crystal & space group & case & method & remark & result \\
\hline
MoSi(001) surface & P2$_{1}$3, no. 198 & t$_{film}$ = 9.7 Å & DFT-PBEsol & - & density of states within about 0.2 eV of the Fermi level 0.719 states/eV per atom \\
InGa$_{5}$N$_{6}$ & P3m1, no. 156 & neutral N vacancy (site 5 of 6), 36-atom supercell, elemental reference states & SevenNet-l3i5 (machine-learned potential) & - & formation energy 4.34 eV \\
CaAg(100) surface & Cmcm, no. 63 & t$_{film}$ = 4.1 Å & r2SCAN+rVV10 & doubtful & density of states within about 0.2 eV of the Fermi level 0.315 states/eV per atom \\
anatase hafnium dioxide(110) surface & I4$_{1}$/amd, no. 141 & t$_{film}$ = 5.7 Å & HSE06@PBE & - & ionization potential 8.00 eV \\